DFT results

| formula | case | theory | result |
|---|---|---|---|
| gas-phase ligand exchange Ni(CH2CHCH2)Cp + SiF4 → NiCpF + SiF3CH2CHCH2 | - | ωB97X-D3(BJ) | Ni–C bond distance (reacting bond, first reactant) 1.94 Å; Mayer bond order of the first reactant's reacting nickel–carbon bond 1.96; Hirshfeld charge of Ni in the first reactant 0.10 e; bond distance d(Si–F) (reactant 2, reacting bond) 1.57 Å; Mayer bond order of the reacting Si-F bond in the second reactant 1.20; Hirshfeld charge at the Si center of the second reactant 0.69 e |
| the transition state of the gas-phase protolysis Ni(EtCp)2 + N2H4 → Ni(NH2NH)(EtCp) + EtCpH | triplet path; EtCpH: 1-ethylcyclopentadiene | ωB97X-D3(BJ) | length of the Ni-C bond being cleaved 2.37 Å; Ni–C Mayer BO (bond being broken) 0.57; length of the H-N bond being cleaved 1.58 Å; H–N Mayer BO (bond being broken) 0.20; Ni···N separation in the nascent bond 1.94 Å; Mayer bond order between the bond-forming Ni and N atoms 0.68 |